{"formula": "HfO2", "sg": "Pca21", "case": "F on O's site, on the 4a site with 3 Hf + 1 O neighbours at a mean 2.21 Å", "xc": "DD-RSH-CAM", "nearest-neighbour distance dNN of F (neighbour: Hf), charge +1 [Å]": 2.13, "magnitude of the F displacement from its lattice site for defect charge +1 [Å]": 0.05, "nearest-neighbour distance dNN of F (neighbour: Hf), charge -1 [Å]": 2.19, "magnitude of the F displacement from its lattice site for defect charge -1 [Å]": 0.08}